{"compound": "Si7C", "space_group": "P-43m", "system": "+2% uniaxial strain along [001]", "method": "PET-OMAD-S (machine-learned potential)", "E(ε) − E(0) [meV/atom]": 2.563, "σ (uniaxial, tension positive) [GPa]": 2.422}